DFT results

hybrid DFT (HSE06) run on tetragonal CaPd₂PAs in I4mm finished: mean density of states in a window of roughly ±0.2 eV centred on E_F = 0.306 states/eV per atom
PBEsol+DMFT run on trigonal Ca₃Cu₂Mn₂As₄ in P-3m1, neutral Cu-site vacancy, 33-atom cell finished: maximum dynamically screened moment of a d shell in the paramagnetic state = 3.905 μB, largest instantaneous d-electron local moment = 4.004 μB
hybrid DFT (HSE06) run on MnFe2PdNi2 in P4mm, (110) surface, 3.7 Å film finished: WF = 4.2 eV
TASK run on trigonal BaZrNb₂O₈ in P-3m1 finished: calculated energy band gap = 5.3 eV